Simulation summary

compound  space group  case  theory  result
Ga7Ni4Zn2  C2/m, no. 12  -  GGA-PBE  net magnetization 0.00 μB per atom
MoS8VW2  P3m1, no. 156  -  PBE+D3(BJ)  ΔEf -0.99 eV per atom
Ir7Pt  Cmmm, no. 65  +2.4% biaxial strain parallel to (010)  GFN1-xTB (tight binding)  E_strain 17.44 meV atom⁻¹; ⟨σ∥⟩ (tension positive) 6.158 GPa
AlCoCu  Imma, no. 74  -  EAM (force field)  Hill-averaged shear modulus GH 46.27 GPa; isotropic Young's modulus in the Voigt–Reuss–Hill (VRH) scheme 123.0 GPa; VRH Poisson's ratio 0.330; polycrystalline longitudinal sound velocity 5.500 km/s; polycrystalline transverse sound velocity 2.773 km/s; Debye temperature ΘD from the average sound velocity 386.4 K